DFT results

r2SCAN predicts that an O atom (bonded to 3 In and 1 Ga; 3.47 Å from the defect) at an O vacancy holding two H (charge 0; as two H on metals; the missing O was bonded to 1 In, 1 Ga and 1 Zn; nearest metals Ga at 1.9 Å, Zn at 2.3 Å, In at 2.5 Å, Ga at 2.8 Å and Ga at 3.1 Å) in am-InGaZnO₄ (remark: such values missed their lab check; a learned potential made the glass; includes a lasting rearrangement of the glass; the sign means little, as η is near 1) has a nuclear quadrupole coupling constant C_Q of ¹⁷O of -2.29 MHz and a ηQ of 0.93.
r2SCAN predicts that an O atom (neighbours Ga at 1.95 Å (which has 4 O), Ga at 1.98 Å (4 O), Zn at 2.00 Å (4 O), In at 2.06 Å (4 O); 2.88 Å from the defect) at an O vacancy holding one H (charge +1; as H on metal; the missing O was bonded to 2 In, 1 Ga and 1 Zn; nearest metals Ga at 1.9 Å, Zn at 2.5 Å, In at 2.7 Å, In at 3.1 Å and In at 3.6 Å) in amorphous In-Ga-Zn-O (In:Ga:Zn = 3:2:1) (remark: such values missed their lab check; a learned potential made the glass) has a nuclear quadrupole coupling constant C_Q of ¹⁷O of 0.93 MHz and a ηQ of 0.34.